crystal & system & theory & remark & result \\
\hline
α-cristobalite SiO2(101) with 4.9 NH2 per 100 Å² & etch step (*O)3Si(NH2) + HF(g) + H2O(g) → (*O)3SiF + H2O(g) + NH3(g) (HF replacing NH2, with H2O as the proton's relay), periodic slab with a lateral area of 1.63 nm² & r2SCAN+rVV10 & the surface is metastable, as it has a lower form & slab HOMO energy vs. vacuum before the reaction step -5.93 eV; lowest unoccupied level of the slab relative to the vacuum level before reaction -0.50 eV; highest occupied orbital energy ε_HOMO of the slab relative to E_vac (post-step, any volatile product removed) -5.85 eV; lowest unoccupied eigenvalue of the reacted slab, referenced to the vacuum level, with no gas-phase products present -0.68 eV \\
hydroxylated (-111) surface of monoclinic HfO2 (2.3 terminal OH/nm², 2.3 bridging OH/nm², 2.3 H2O/nm²) & surface O atom (bonded to 3 Hf, and to Si of the adsorbate; 1.4 Å below the adsorbate-free surface's top heavy atom) beside reacted SiCl4 (split into Cl3Si (on Hf and O) and Cl (with no bond to the surface)), surface concentration Γ = 0.76 nm⁻² & r2SCAN+rVV10 & other products may be lower & shortest O–Hf bond length 2.30 Å; O-Hf bond length (max) 2.32 Å; O(surface)-Si(adsorbate) bond distance 1.79 Å \\